{"compound": "a free-standing (100) film of 8 cation layers cut from tetragonal (P42/nmc) Hf0.5Zr0.5O2", "system": "indexed on a 3.6 × 3.6 × 5.2 Å cell, Hf and Zr in alternate planes, with 3 × (O replaced by 2 F) on each face per 37 Å² cell", "method": "LDA on r2SCAN+rVV10 geometries", "remark": "not checked against measurements", "energy of the crystal that it was cut from relative to the bulk monoclinic (P21/c) phase [meV per cation]": 84.5}
{"compound": "a free-standing (101) film of 8 cation layers cut from polar orthorhombic (Pca21) HfO2", "system": "polar axis c, 1×2 cell, with 3 × (OH⁻ added on the positive face and H⁺ added on the negative face) per 73 Å² cell", "method": "LDA on r2SCAN+rVV10 geometries", "remark": "not checked against measurements", "energy of the crystal that it was cut from relative to the bulk monoclinic (P21/c) phase [meV per cation]": 48.6}